O-site C near the a-HfO2/a-In3GaZn2O8 interface, at a depth of 2.5 Å in amorphous In3GaZn2O8 from interface 1 by TASK (remark: one site in one model; one charge is only metastable; the glass itself may hold the carrier; includes a wider rearrangement of the stack; the same calculation in HSE06 missed its lab check) → transition level above valence band of amorphous In3GaZn2O8 (+1/0) 2.14 eV
nitrogen on the oxygen site with added hydrogen near the interface of a-Al2O3 on a-In3GaZn2O8, at a depth of 0.1 Å in amorphous In3GaZn2O8 from interface 1 by r2SCAN (remark: one site in one model; one charge is only metastable; the glass itself may hold the carrier; the same calculation in HSE06 missed its lab check) → transition level above valence band of amorphous In3GaZn2O8 (+1/0) -0.37 eV